Task: estimate the OFR2 result for 1T-palladium ditelluride (+0.75% shear strain between [0001] and [1-100]).
Answer: density of states within about 0.2 eV of the Fermi level 0.495 states/eV per atom, energy relative to the unstrained cell 0.085 meV/atom and shear stress 0.145 GPa

Q: What does LDA give for KRhBr6 [R-3] (remark: doubtful: a missing or small moment may come from starting with too little spin, or none)?
A: The density of states within about 0.2 eV of the Fermi level is 1.081 states/eV per atom.

Task: estimate the AM05 result for Mo3Ru3AgAl [Pmm2] (+3% shear strain between [010] and [001]).
Answer: density of states within about 0.2 eV of the Fermi level 0.962 states/eV per atom

Q: What does HSE give for Hf2NbMo3 [R-3m] (+2% biaxial strain in the (0001) plane)?
A: The density of states within about 0.2 eV of the Fermi level is 0.464 states/eV per atom, the energy relative to the unstrained cell is 14.54 meV/atom and the mean in-plane stress, positive in tension is 6.218 GPa.

Q: What does MS-PBEl give for NbNiGe [P4/nmm]?
A: The density of states within about 0.2 eV of the Fermi level is 0.837 states/eV per atom.

Q: What does r²SCAN give for TiAl3N4 [Pm-3m] (on the lattice of Al3InN4)?
A: The density of states within about 0.2 eV of the Fermi level is 0.202 states/eV per atom, the spin polarisation near the Fermi level is 16.92 % and the largest spin moment on one atom is 0.289 μB.

Task: estimate the GGA-PBEsol result for CsCl-type MnPd (-2.4% biaxial strain in the (001) plane) (remark: not the ground state).
Answer: density of states within about 0.2 eV of the Fermi level 0.524 states/eV per atom, mean Fermi velocity 4.878 10⁵ m/s, spin polarisation near the Fermi level -52.87 %, largest spin moment on one atom 3.890 μB, magnetocrystalline anisotropy (positive for an easy axis) -0.065 meV/atom and magnetocrystalline anisotropy per volume (positive for an easy axis) -0.712 MJ/m³
In the lab, unstrained MnPd (P4/mmm) shows an ordered moment of 4.4 μB (for Mn, neutron diffraction).

Q: What does r²SCAN-L give for Ge3SSe3Te2 [P3m1]?
A: The density of states within about 0.2 eV of the Fermi level is 0.447 states/eV per atom.

Task: estimate the LDA result for RhPt5 [Cmmm].
Answer: density of states within about 0.2 eV of the Fermi level 1.878 states/eV per atom

Q: What does r²SCAN+SOC give for TaCo4Ga3 [I4/mmm]?
A: The density of states within about 0.2 eV of the Fermi level is 0.288 states/eV per atom, the largest spin moment on one atom is 0.794 μB and the largest orbital moment on one atom, in size is 0.023 μB.

Q: What does r²SCAN give for Cr8Ir [I4/mmm]?
A: The density of states within about 0.2 eV of the Fermi level is 0.915 states/eV per atom.

Task: estimate the HSE12s result for ordered IrGa0.2Al0.8 [P4/mmm] (+3% shear strain between [110] and [001]).
Answer: density of states within about 0.2 eV of the Fermi level 0.182 states/eV per atom, energy relative to the unstrained cell 5.165 meV/atom and shear stress 4.136 GPa

Task: estimate the mBEEF result for Ru2PtAl3 [P4/mmm].
Answer: density of states within about 0.2 eV of the Fermi level 0.404 states/eV per atom

Task: estimate the optB88-vdW result for Ba3Cu2P4 [C2/m] (on the lattice of Ba3Ag2P4).
Answer: density of states within about 0.2 eV of the Fermi level 0.163 states/eV per atom

Q: What does TM give for Pt5Zn3 [Cmmm] (+1% uniaxial strain along [001])?
A: The density of states within about 0.2 eV of the Fermi level is 0.530 states/eV per atom.

Q: What does optB88-vdW give for Ba2AgAu4Sb3 [P-4m2] (+2.25% uniaxial strain along [110], other dimensions held)?
A: The density of states within about 0.2 eV of the Fermi level is 0.293 states/eV per atom.